First-principles data

Crystal & Symmetry & System & Method & Remark & Work function [eV] \\
\hline
orthorhombic InCuAg3(100) & Pnma, #62 & 10.5 Å film & r2SCAN & - & 4.24 \\
tetragonal CaGe3(100) & I4/mmm, #139 & 7.6 Å film & r2SCAN & - & 3.55 \\
RuTlOCl4 & - & neutral Tl vacancy in a sheet, 28-atom cell & r2SCAN+SOC & - & 6.94 \\
hexagonal InSc2Se(11-20) & P6_3/mmc, #194 & 3.6 Å film & BEEF-vdW & - & 3.87 \\
AuSnBi2 & Pmmn & (100) surface, 7.8 Å film & PBEsol+D3(BJ) & - & 4.26 \\
Ta2WC3 & I4/mmm & (001) surface, 19.8 Å film & LDA & - & 4.26 \\
Y3AgCu2 & P4/mmm & (110) surface, 7.4 Å film & N12 & - & 2.95 \\
rhombohedral Mo2Ti3(0001) & R-3m, #166 & 4.6 Å film & HSE06 & - & 3.60 \\
CaRh2Si2 & I4/mmm & (100) surface, 4.0 Å film & r2SCAN+SOC & - & 4.09 \\
hexagonal AlCrZrC(11-20) & P-6m2, #187 & 7.7 Å film & BEEF-vdW & doubtful & 3.47 \\
Al6Cu3Sr2 & - & film, in (10-10) orientation,, about 13 Å thick (on the ordered crystal's own axes), with Au for the outermost Cu & r2SCAN & - & 3.27 \\
Pd2ZrLaSb2 & - & film, in (11-20) orientation,, about 9 Å thick (on the ordered crystal's own axes), with Lu for the outermost La & r2SCAN & - & 4.18 \\
orthorhombic InZn2La(001) & Pmma, #51 & 7.7 Å film & LDA & - & 3.75 \\
rhombohedral Co5Ir2(11-20) & R-3m, #166 & 3.9 Å film & optB88-vdW & - & 4.41 \\
YbAu2 & I4/mmm & (110) surface, 12.9 Å film & PBEsol & - & 3.51 \\
TaNi4Al5 & P4/mmm & (110) surface, 6.0 Å film & HSE12s & - & 4.69 \\
BaIrRhB2 & I-4m2 & (100) surface, 7.8 Å film & r2SCAN & - & 3.67 \\
cubic Ni2MgSb(110) & Fm-3m, #225 & 10.8 Å film & PBEsol & - & 4.10 \\
BaSr2Ca4 & P3m1 & (11-20) surface, 4.0 Å film & PBEsol & - & 2.63 \\
tetragonal CuPtSrAs2(100) & P4/nmm, #129 & 4.3 Å film & r2SCAN & - & 3.63 \\
tetragonal Ru2MgGe2(100) & I4/mmm, #139 & 4.2 Å film & HSE06 & - & 4.53 \\
Pt2Fe & - & film, in (10-10) orientation,, about 13 Å thick, with Ru for the outermost Fe & SOGGA & - & 5.39 \\
orthorhombic IrZrAs(100) & Imm2, #44 & 4.1 Å film & vdW-DF-cx & - & 4.23 \\
rhombohedral PtRh3Ir3(0001) & R-3, #148 & 8.8 Å film & BEEF-vdW & - & 5.57 \\